When I4mm Pb2ZrTiO6(110) [perovskite (100)] on Cmcm Sr2Ta2O7(010), fit 2 is calculated with r2SCAN+rVV10 with HSE06 band edges, the valence offset (film less substrate) is 1.70 eV.
We ran r2SCAN+rVV10 with HSE06 band edges on P63/mmc MnTe(0001) on F-43m ZnTe(111)B and found that its valence offset (film less substrate) is -0.897 eV and its conduction offset (film less substrate) is -1.87 eV.
When F-43m AlAs(110) on F-43m CdS(110) is calculated with r2SCAN+rVV10 with HSE06 band edges, the valence offset (film less substrate) is 0.916 eV and the conduction offset (film less substrate) is 0.786 eV.
When SrZnF4(001) on a MgAs4(101) substrate is calculated with r2SCAN+rVV10 with HSE06 band edges, the valence offset (film less substrate) is -5.08 eV and the conduction offset (film less substrate) is 1.17 eV.
When NaBr(100) on a GaF3(10-14) substrate is calculated with r2SCAN+rVV10 with HSE06 band edges, the valence offset (film less substrate) is 4.47 eV and the conduction offset (film less substrate) is 2.05 eV.
We ran r2SCAN+rVV10 with HSE06 band edges on R-3m SrCN2(01-12) on P42/mnm SnO2(110) and found that its valence offset (film less substrate) is 1.41 eV and its conduction offset (film less substrate) is 2.96 eV.
When KH(110) on a Ge(110) substrate, lattice match 3 is calculated with r2SCAN+rVV10 with HSE06 band edges, the valence offset (film less substrate) is -3.86 eV and the conduction offset (film less substrate) is -0.0204 eV.
We ran r2SCAN+rVV10 with HSE06 band edges on KZnF3(110) on a RbTmS2(10-14) substrate (remark: 4f levels left out) and found that its valence offset (film less substrate) is -4.12 eV and its conduction offset (film less substrate) is -0.923 eV.
When GaAs(110) on a Sr2Ta2O7(010) substrate, lattice match 2 is calculated with r2SCAN+rVV10 with HSE06 band edges, the valence offset (film less substrate) is 2.11 eV and the conduction offset (film less substrate) is -0.939 eV.
When SiO2(100) [P4_12_12] on a SrO(100) substrate, lattice match 2 is calculated with r2SCAN+rVV10 with HSE06 band edges, the valence offset (film less substrate) is -1.55 eV and the conduction offset (film less substrate) is 1.23 eV.
When Sb2TeSe2(0001) on a Ba2ZnSb2(010) substrate is calculated with r2SCAN+rVV10 with HSE06 band edges, the valence offset (film less substrate) is -0.833 eV and the conduction offset (film less substrate) is -0.944 eV.
We ran r2SCAN+rVV10 with HSE06 band edges on Immm LiC(101) on I-42d CuInSe2(110) and found that its valence offset (film less substrate) is -2.83 eV and its conduction offset (film less substrate) is 1.07 eV.